[WC] BaTeS3 in Pnma: calculated E_g^dir = 2.021 eV
[HSE] (112̄0) Cl₆CsSnY surface in P312, d_slab = 14.3 Å: calculated E_g^dir = 4.607 eV